DFT results

Q: What does PBE+U give for Cu8CrO6 (space group P63cm)?
A: The largest spin moment on one atom is 3.430 μB.

Task: estimate the PBEsol result for Ti₂ZrBa₃O₉ (space group P4/mmm, #123) (-3.6% biaxial strain in the (001) plane, other dimensions held).
Answer: energy relative to the unstrained cell 51.84 meV/atom and mean in-plane stress, positive in tension -18.71 GPa

Q: What does PBEsol give for TaScLi₂ (space group Pmm2, #25) (-0.75% uniaxial strain along [100])?
A: The mean Fermi velocity is 3.225 10⁵ m/s, the energy relative to the unstrained cell is 0.346 meV/atom and the uniaxial stress, positive in tension is -0.702 GPa.

Task: estimate the r2SCAN+rVV10 result for W3MoSSe7 (space group P3m1) (+1% biaxial strain in the (0001) plane).
Answer: mean electron effective mass 0.46 m_e

Task: estimate the PBE+D3(BJ) result for CrBr₂ (space group P1̄, #2) (-0.5% biaxial strain in the (001) plane).
Answer: longest distance from Cr to its first shell of neighbours 2.523 Å and strain normal to the (001) plane 0.382 %

Task: estimate the PBEsol result for TaInK₄Cl₁₂ (space group R3̄m, #166) (-1.5% biaxial strain in the (0001) plane).
Answer: lattice constant a 6.938 Å, lattice constant c 35.54 Å, density 2.951 g/cm³, mean distance to the nearest neighbour 2.587 Å, shortest distance from Ta to its first shell of neighbours 2.355 Å and longest distance from Ta to its first shell of neighbours 2.355 Å

Task: estimate the optB88-vdW result for CoPtNi2Si4 (space group Pm) (+2% uniaxial strain along [001]).
Answer: density of states within about 0.2 eV of the Fermi level 0.282 states/eV per atom

Task: estimate the PBEsol result for KNCO (space group R3m, #160).
Answer: volume 19.7 Å³/atom

Q: What does r2SCAN give for Cu₂RbKO₃ (space group R3̄m, #166) (at 3 GPa)?
A: The density of states within about 0.2 eV of the Fermi level is 0.505 states/eV per atom.

Task: estimate the SevenNet-l3i5 (machine-learned potential) result for AlTlH₄ (space group C2/c, #15) (remark: without LO-TO splitting).
Answer: highest zone-center phonon frequency 1652 cm-1

Q: What does r2SCAN give for delafossite RhCuO₂ (+1.6% uniaxial strain along [1-100], other dimensions held) (remark: doubtful)?
A: The hole mass (harmonic mean over directions) is 2.021 m_e.

Task: estimate the PBE result for AlCr₄CuTe₈ (space group F4̄3m, #216) (+2.4% uniaxial strain along [110]).
Answer: density 5.901 g/cm³, mean distance to the nearest neighbour 2.671 Å, shortest distance from Cu to its first shell of neighbours 2.636 Å, longest distance from Cu to its first shell of neighbours 2.636 Å and mean transverse strain -0.747 %

Q: What does r2SCAN give for Al₂Ru₄NbTi (space group P4/mmm, #123) (+2% biaxial strain in the (001) plane)?
A: The lattice constant a is 4.403 Å, the lattice constant c is 6.017 Å, the density is 8.529 g/cm³, the mean distance to the nearest neighbour is 2.663 Å, the shortest distance from Al to its first shell of neighbours is 2.660 Å and the longest distance from Al to its first shell of neighbours is 2.673 Å.

Task: estimate the PBE result for ordered In₀.₅Ga₀.₅As₀.₅Sb₀.₅ (space group R3m, #160).
Answer: lowest optical phonon at the zone centre (negative if imaginary) 42.05 cm⁻¹

Task: estimate the PBEsol result for Al₂GaN₃ (space group P3m1, #156) (+3% shear strain between [11-20] and [1-100]).
Answer: energy relative to the unstrained cell 4.077 meV/atom and shear stress 4.037 GPa

Q: What does PBEsol give for Au2CuSn3 (space group Cm) (-1% biaxial strain in the (010) plane) (remark: doubtful)?
A: The density of states within about 0.4 eV of the Fermi level is 0.369 states/eV per atom.

Task: estimate the HSE06@PBE result for an ultrathin sheet of InS (on the lattice of InSe).
Answer: electron affinity 4.96 eV

Task: estimate the PBEsol result for PbIrPAs (space group P3m1) (+1% biaxial strain in the (0001) plane).
Answer: volume 24.1 Å³/atom

Task: estimate the PW91 result for an ultrathin sheet of ordered InTe₀.₅Se₀.₅ (+2% uniaxial strain in its plane, at right angles to a shortest lattice vector) (remark: without LO-TO splitting).
Answer: highest zone-center phonon frequency 207 cm-1

Q: What does PBE give for ordered SrZr₀.₅Ti₀.₅O₃ (space group P4mm, #99) (remark: without LO-TO splitting)?
A: The highest zone-center phonon frequency is 764 cm-1.

Q: What does PBEsol give for LaAgO3 (space group Pm-3m) (at 10 GPa)?
A: The density of states within about 0.2 eV of the Fermi level is 0.162 states/eV per atom.

Task: estimate the PET-MAD-S 1.6+D3(BJ) (machine-learned potential) result for AgScBr₄ (space group P2/m, #10) (-2.4% uniaxial strain along [001]).
Answer: energy relative to the unstrained cell 1.861 meV/atom and uniaxial stress, positive in tension -0.841 GPa

Task: estimate the PBEsol result for ordered PbHf₀.₅Ti₀.₅O₃ (space group Pmm2, #25) (+2% uniaxial strain along [010]) (remark: doubtful).
Answer: mean electron effective mass 1.08 m_e

Task: estimate the PBE result for Al₂Ni₉Ta (space group P4/mmm, #123).
Answer: volume 11.6 Å³/atom

Q: What does PET-MAD-S 1.6 (machine-learned potential) give for HfSi₂C₂Sn (space group P3m1, #156)?
A: The volume is 15.0 Å³/atom.

Q: What does SCAN give for ordered BeSe₀.₂₅S₀.₇₅ (space group P4̄3m, #215)?
A: The computed band gap is 3.13 eV.

Task: estimate the HSE06@PBE result for hexagonal InGaO3 (space group P63/mmc) (at 3 GPa).
Answer: computed band gap 3.29 eV
Experiment gives InGaO3 (β-Ga2O3 type, C2/m) at ambient pressure a band gap of 3.3 eV (approximate).

Q: What does LDA give for 1T-CrS₂?
A: The density of states within about 0.2 eV of the Fermi level is 0.744 states/eV per atom, the mean Fermi velocity is 2.419 10⁵ m/s, the spin polarisation near the Fermi level is 82.97 % and the largest spin moment on one atom is 2.057 μB.

Task: estimate the PET-OMat-S (machine-learned potential) result for Co₆NbGe₄Si₂ (space group P6̄m2, #187).
Answer: shear modulus (Hill average) 105.8 GPa, Young's modulus (Hill average) 265.6 GPa, elastic constant C11 299.9 GPa, elastic constant C12 95.94 GPa, elastic constant C13 105.9 GPa and elastic constant C33 435.8 GPa

Task: estimate the PBEsol result for In₄N₂PSb (space group Cm, #8).
Answer: formation energy 0.21 eV/atom

Task: estimate the PBE result for Ni2Cu3Al (space group Pm) (-2.4% biaxial strain in the (001) plane).
Answer: density of states within about 0.4 eV of the Fermi level 0.722 states/eV per atom, spin polarisation near the Fermi level -23.96 %, largest spin moment on one atom 0.347 μB, energy relative to the unstrained cell 14.02 meV/atom and mean in-plane stress, positive in tension -8.146 GPa

Task: estimate the LDA result for TiSi (space group Cmmm) (+1% uniaxial strain along [100]).
Answer: volume 13.8 Å³/atom